With r²SCAN on HSE06 geometries, we obtain for a scandium–scandium defect pair (Sc$_{Zr}$–Sc$_{Zr}$) in m-ZrO$_{2}$ (charge -1, spin 1/2, about C1 symmetry, nucleus: O with 2 Zr at 2.02 to 2.13 Å and 1 Sc at 2.06 Å, 2.79 Å from the atom with the most spin) (remark: this charge is never the stable one) a quadrupole coupling eQVzz/h of ¹⁷O of 0.71 MHz and a net spin on the atom (in its Voronoi cell) of 0.038 electrons.